crystal, symmetry, method, result
K14In4O13, P21/c, r2SCAN + SOC, valence-band spin-splitting energy 0.00 meV; spin-splitting coefficient αVB 0.00 eV Å; CB spin splitting 0.00 meV; conduction-band spin-splitting coefficient α 0.00 eV Å
MgUB2O7, Pbcm, r2SCAN + SOC, valence-band spin-splitting energy 0.00 meV; spin-splitting coefficient αVB 0.00 eV Å; CB spin splitting 0.00 meV; conduction-band spin-splitting coefficient α 0.00 eV Å
BaHfSi2O7, C2, r2SCAN + SOC, valence-band spin-splitting energy 19 meV; CB spin splitting 42 meV; conduction-band spin-splitting coefficient α 0.25 eV Å
Bi3NF6, Pbcm, r2SCAN + SOC, valence-band spin-splitting energy 0.00 meV; spin-splitting coefficient αVB 0.00 eV Å; CB spin splitting 0.00 meV; conduction-band spin-splitting coefficient α 0.00 eV Å
BiScV2O8, P-3m1, r2SCAN + SOC, valence-band spin-splitting energy 0.00 meV; spin-splitting coefficient αVB 0.00 eV Å; CB spin splitting 0.00 meV; conduction-band spin-splitting coefficient α 0.00 eV Å
C12H9ClN2S, P-1, r2SCAN + SOC, valence-band spin-splitting energy 0.00 meV; spin-splitting coefficient αVB 0.00 eV Å; CB spin splitting 0.00 meV; conduction-band spin-splitting coefficient α 0.00 eV Å
AsPS3, Ima2, r2SCAN + SOC, valence-band spin-splitting energy 0.00 meV; CB spin splitting 28 meV
C5H4Br2S4, P21/c, r2SCAN + SOC, valence-band spin-splitting energy 0.00 meV; spin-splitting coefficient αVB 0.00 eV Å; CB spin splitting 0.00 meV; conduction-band spin-splitting coefficient α 0.00 eV Å
C6H2PO2F5, P21, r2SCAN + SOC, valence-band spin-splitting energy 0.00 meV; CB spin splitting 0.00 meV
RbMgH3, R-3m, r2SCAN + SOC, valence-band spin-splitting energy 0.00 meV; spin-splitting coefficient αVB 0.00 eV Å; CB spin splitting 0.00 meV; conduction-band spin-splitting coefficient α 0.00 eV Å
K2Mg3SiP4, C222, r2SCAN + SOC, valence-band spin-splitting energy 0.00 meV; CB spin splitting 1 meV
K2Li2PdO4, C2/m, r2SCAN + SOC, valence-band spin-splitting energy 0.00 meV; spin-splitting coefficient αVB 0.00 eV Å; CB spin splitting 0.00 meV; conduction-band spin-splitting coefficient α 0.00 eV Å
AcBiCd2O6, R3, r2SCAN + SOC, valence-band spin-splitting energy 50 meV; CB spin splitting 0.00 meV; conduction-band spin-splitting coefficient α 0.09 eV Å
Li2Cu3SbO8, R-3, r2SCAN + SOC, valence-band spin-splitting energy 0.00 meV; spin-splitting coefficient αVB 0.00 eV Å; CB spin splitting 0.00 meV; conduction-band spin-splitting coefficient α 0.00 eV Å
SrLa2ThN4, Fmm2, r2SCAN + SOC, valence-band spin-splitting energy 18 meV; spin-splitting coefficient αVB 0.19 eV Å; CB spin splitting 0.00 meV
Sr3CaO4, Cmmm, r2SCAN + SOC, valence-band spin-splitting energy 0.00 meV; spin-splitting coefficient αVB 0.00 eV Å; CB spin splitting 0.00 meV; conduction-band spin-splitting coefficient α 0.00 eV Å
RbPbPS4, Pnma, r2SCAN + SOC, valence-band spin-splitting energy 0.00 meV; spin-splitting coefficient αVB 0.00 eV Å; CB spin splitting 0.00 meV; conduction-band spin-splitting coefficient α 0.00 eV Å
Te6O11Br2, Cmcm, r2SCAN + SOC, valence-band spin-splitting energy 0.00 meV; spin-splitting coefficient αVB 0.00 eV Å; CB spin splitting 0.00 meV; conduction-band spin-splitting coefficient α 0.00 eV Å
Rb2Th2S5, Cmce, r2SCAN + SOC, valence-band spin-splitting energy 0.00 meV; spin-splitting coefficient αVB 0.00 eV Å; CB spin splitting 0.00 meV; conduction-band spin-splitting coefficient α 0.00 eV Å
SrZnO2, Pnma, r2SCAN + SOC, valence-band spin-splitting energy 0.00 meV; spin-splitting coefficient αVB 0.00 eV Å; CB spin splitting 0.00 meV; conduction-band spin-splitting coefficient α 0.00 eV Å
MgIn2Br3Cl, Immm, r2SCAN + SOC, valence-band spin-splitting energy 0.00 meV; spin-splitting coefficient αVB 0.00 eV Å; CB spin splitting 0.00 meV; conduction-band spin-splitting coefficient α 0.00 eV Å
C5H10N2O, Cc, r2SCAN + SOC, valence-band spin-splitting energy 0.00 meV; CB spin splitting 0.00 meV
PSe2, C2/m, r2SCAN + SOC, valence-band spin-splitting energy 0.00 meV; spin-splitting coefficient αVB 0.00 eV Å; CB spin splitting 0.00 meV; conduction-band spin-splitting coefficient α 0.00 eV Å
K4Hf5O12, P-3m1, r2SCAN + SOC, valence-band spin-splitting energy 0.00 meV; spin-splitting coefficient αVB 0.00 eV Å; CB spin splitting 0.00 meV; conduction-band spin-splitting coefficient α 0.00 eV Å